DFT results

Compound; Space group; Method; Result
Al3As2Sb; I-4m2, No. 119; PBE0; calculated energy gap 2.50 eV
GaMg4Sb; R-3m, No. 166; PBEsol; enthalpy of formation -0.22 eV/atom